Simulation summary

Task: estimate the r²SCAN result for Ba2PtSi3 in Pmm2.
Answer: cell volume per atom 26 A^3/atom